Computed values

[r2SCAN, with independent particles] In₂Ca (P6₃/mmc, #194): k (film, λ = 365 nm) = 3.34, thin-film refractive index (n) at λ = 365 nm = 1.89
[r2SCAN+U] Cu₂YO₄ (C2/c, #15): volumetric mass density = 6.11 g/cm3, formation energy ΔE_cp relative to the most competing phases = -43 meV per atom